DFT results

Mn2AlO4 (Imma, no. 74), +1% biaxial strain parallel to (001)
functional: PBE
maximum first-shell Mn–neighbour separation r_max: 2.180 Å
out-of-plane strain ε⊥ for the (001) orientation: -0.880 %

bismuth monoselenide (BiSe) (Fm-3m, no. 225)
functional: vdW-DF-C09
remark: doubtful
avg. Fermi velocity vF: 9.655 10⁵ m/s

Bi4SSe3I4 (Pm)
functional: PET-MAD-S 1.6+D3(BJ) (machine-learned potential)
polycrystalline shear modulus in the Voigt-Reuss-Hill approximation: 8.98 GPa
Young's modulus (Voigt–Reuss–Hill average): 23.23 GPa
Hill-averaged Poisson ratio: 0.293

ordered GaTe0.5Se0.5 (R3m, no. 160), -0.5% biaxial strain parallel to (0001)
functional: PBE+D3(BJ)
out-of-plane strain ε⊥ for the (0001) orientation: 0.368 %

B20 iron monosilicide, ε_[111] = -0.8%, uniaxial
functional: r2SCAN
softest optical mode frequency at q = 0 (negative if unstable): 233.1 cm⁻¹

lithium iron phosphate (LiFePO4) (Pnma, no. 62), -2% biaxial strain parallel to (001)
functional: PBEsol
remark: not the ground state
maximum first-shell P–neighbour separation r_max: 1.566 Å
out-of-plane strain ε⊥ for the (001) orientation: 1.388 %

Sc6CoTe2 (P-62m, no. 189)
functional: r2SCAN
average DOS within approximately ±0.2 eV of the Fermi level: 1.122 states/eV per atom

Ga3AlN3Sb (P3m1, no. 156)
functional: PBE
average DOS within approximately ±0.2 eV of the Fermi level: 0.166 states/eV per atom